Computed values

In3AsSb2 in P3m1, neutral In vacancy (next to 1 As and 3 Sb), 24-atom cell, from the pure elements by PBEsol => defect formation enthalpy ΔHf 2.29 eV
ordered Ba0.5Sr0.5Sb3 in P4/mmm by PBEsol => volume 28.8 A^3/atom